Computed values

Al$_{3}$Ta in I4/mmm, no. 139 (D022 structure, shear on the (001) plane in the [010] direction, remaining stresses relaxed to zero) was studied in DFT (r2SCAN), where its distance between the Ta-Al neighbours that the load stretches most (at 17.5% shear strain) equals 3.225 Å and its distance between the Ta-Al neighbours that the load stretches most (at 21% shear strain) equals 3.316 Å.